DFT (LDA) predicts that TiVSn (I4/mmm) (remark: doubtful: it includes the strain energy of another functional's geometry) has an energy of formation of -0.2 eV per atom. hybrid DFT (HSE06) gives neutral v_Se (site 2 of 2) in La4Cu4O4SSe3 (P4mm, tetragonal) (32-atom supercell) a mean outward shift of the defect site's first shell of neighbours of -0.270 Å and a largest shift of a host atom of 0.279 Å. DFT (PBEsol) predicts that the (10-10) Mg3ZrCu4 surface (R-3m, rhombohedral) (3.8 Å thin film) has a calculated band gap of 0.0 eV. MACE-MPA-0 (machine-learned potential) gives neutral Al_Au in HfAuAl (P-6m2, hexagonal) (pure-element reservoirs, 36-atom supercell) a defect formation energy of 0.5 eV. DFT (r2SCAN) gives neutral v_Cd (site 1 of 4) in Mg2Cd4Se3Te3 (Cm, monoclinic) (36-atom supercell) a mean outward shift of the defect site's first shell of neighbours of -0.114 Å and a largest shift of a host atom of 0.289 Å. HSE12s predicts that the (100) ScZr2Au6 surface (C2/m, monoclinic) (6.5 Å thin film) has a calculated band gap of 0.0 eV. DFT (r2SCAN) gives V2Ni13 (P-1) an energy of formation of -0.1 eV per atom. DFT (r2SCAN) gives the (110) Hf3Mn2Ag surface (P4/mmm, tetragonal) (4.4 Å thin film) a net moment of 0.6 μB per atom. r²SCAN+rVV10 predicts that Hf13Re2Te10 (C2/m) (middle pair) has a shortest distance between the two Re atoms of 3.666 Å. DFT (PBEsol) predicts that MnRuNiGa (F-43m, cubic) has a volume of 12 Å³ per atom. mBEEF predicts that a slab cut parallel to the (100) plane of Nb2In5 (about 10 Å thick, with zinc in place of the outermost indium) has a density of states within about 0.2 eV of the Fermi level of 0.801 states/eV per atom. hybrid DFT (HSE06) predicts that Ca4Zn2Cd2As3P (Pm, monoclinic) has a density of 4.410 g/cm³, a mean distance to the nearest neighbour of 2.729 Å, a lattice constant a of 6.902 Å, a lattice constant b of 4.233 Å, a lattice constant c of 10.13 Å and a β of the conventional cell of 101.0 °. DFT (r2SCAN) predicts that neutral In_P (site 4 of 7) in InGa6P7 (R3m, rhombohedral) (42-atom supercell) has a mean outward shift of the defect site's first shell of neighbours of 0.197 Å and a largest shift of a host atom of 0.223 Å. DFT (r2SCAN) gives GaAlPSb (Cm, monoclinic) a lattice constant a of 15.18 Å, a lattice constant b of 4.093 Å, a lattice constant c of 7.094 Å, a density of 4.234 g/cm³, a mean distance to the nearest neighbour of 2.451 Å and a β of the conventional cell of 117.4 °. DFT (PBEsol) gives neutral Va_V in kagome metal potassium vanadium antimonide (27-atom supercell) a density of states within about 0.4 eV of the Fermi level of 0.570 states/eV per atom. PBEsol+DMFT predicts that Fe_Ru in Ru2CoNi2Al5 (P4/mmm, tetragonal) (site fraction 1/8) has a largest lasting moment of a d shell in the paramagnet of 1.374 μB and a largest instantaneous moment of a d shell of 2.007 μB.